- thermal ALD of Rh on Rh(211) from [RhCl(CO)2]2, then HCOOH, doses: 10 Pa for 2 s then 100 Pa for 10 s, with 5 s purges: a mean-field microkinetic model on RPBE//rev-vdW-DF2 (worse than guessing on published processes) (remark: this model missed its lab check; every site acts as a step edge in the model; the model has no sink for the precursor's carbon, so any that stays limits growth; unlimited, CVD-like growth from an endless supply of gas; growth may be false, as it's under a layer whose volatility is assumed) net Rh loading per cycle at T = 200 °C 7.0 atoms/nm², net Rh loading per cycle at T = 300 °C 1100 atoms/nm²